Computed values

We ran GGA-PBEsol on SrBa3Ge2O8 (Amm2) (+3% shear strain between [100] and [010]) and found that its CBM effective mass is 0.42 m₀. When Al2NiIr2CrTi2 (P-4m2) is calculated with GGA-PBEsol, the calculated Eg is 0.00 eV.